solid Al2(tBu)4(C2H5N2)(NH2) (C2H5N2 has SMILES C=N[N-]C), molecular crystal, space group P21/c, 4 formula units per primitive cell | rev-vdW-DF2 (remark: this method missed its lab check on differences between like compounds; this functional's sublimation energies depend on the pseudopotentials) | vibrationless sublimation energy Δ_subE at 0 K 129.3 kJ mol⁻¹ | approximate solid-to-gas enthalpy change at 298 K (static energy change − 2RT) 124.4 kJ mol⁻¹ | cohesive energy of the crystal relative to unrelaxed molecules 135.6 kJ mol⁻¹ | negative of the monomer deformation energy in the crystal (−E_def) -6.3 kJ mol⁻¹
solid Ru(C9H5F3N3)2(CO)2 (C9H5F3N3 has SMILES FC(F)(F)c1cc(-c2ccccn2)[n-]n1), molecular crystal, space group Pbca, 8 formula units per primitive cell | r2SCAN+rVV10//rev-vdW-DF2 (remark: the same calculation in rev-vdW-DF2 missed its lab check on differences between like compounds) | vibrationless sublimation energy Δ_subE at 0 K 188.3 kJ mol⁻¹ | approximate solid-to-gas enthalpy change at 298 K (static energy change − 2RT) 183.3 kJ mol⁻¹
solid Fe(C17H23)2 (C17H23 has SMILES Cc1ccc(C)[c-]2c(C(C)C)cc(C(C)C)c12), molecular crystal, space group P-1, 4 formula units per primitive cell | PBE0-D4//rev-vdW-DF2 (remark: the same calculation in rev-vdW-DF2 missed its lab check on differences between like compounds) | vibrationless sublimation energy Δ_subE at 0 K 126.4 kJ mol⁻¹ | approximate solid-to-gas enthalpy change at 298 K (static energy change − 2RT) 121.4 kJ mol⁻¹ | D4 vdW part of the vibrationless sublimation energy 154.2 kJ mol⁻¹
solid Sr(diglyme)(C2H12B2N)2 (C2H12B2N has SMILES [BH3-][N+]([BH3-])(C)C), molecular crystal, space group Pnma, 4 formula units per primitive cell, hypothetical packing copied from the Ca analogue | r2SCAN+rVV10//rev-vdW-DF2 (remark: the same calculation in rev-vdW-DF2 missed its lab check on differences between like compounds) | vibrationless sublimation energy Δ_subE at 0 K 146.0 kJ mol⁻¹ | approximate solid-to-gas enthalpy change at 298 K (static energy change − 2RT) 141.0 kJ mol⁻¹
solid Mg(C2H12B2N)2(dme) (C2H12B2N has SMILES [BH3-][N+]([BH3-])(C)C), molecular crystal, space group C2/c, 4 formula units per primitive cell | PBE0-D4//rev-vdW-DF2 (remark: the same calculation in rev-vdW-DF2 missed its lab check on differences between like compounds) | vibrationless sublimation energy Δ_subE at 0 K 108.9 kJ mol⁻¹ | enthalpy of sublimation at 298 K 105.6 kJ mol⁻¹ | D4 vdW part of the vibrationless sublimation energy 93.7 kJ mol⁻¹